Compound, System, Functional, Lattice constant a [Å], Lattice constant c [Å], Mean distance from the doped site to its 14 nearest neighbours [Å], Change in volume per atom [%]
B11 TiAu, "Fe-for-Ti substitution, substituted fraction x = 1/16", r²SCAN, 3.324, 6.069, 2.964, -0.384